We ran ωB97X-D3(BJ) on gaseous MoCl5(py)⁻ (triplet, anion of: pentachloro(pyridine)molybdenum) and found that its shortest Mo-Cl distance (center to ligand) is 2.278 Å, its longest Mo-Cl distance (center to ligand) is 2.400 Å, its Mo-N distance is 2.293 Å, its smallest Cl-Mo-Cl angle is 90 degrees, its largest Cl-Mo-Cl angle is 176 degrees and its smallest Cl-Mo-N angle is 80 degrees.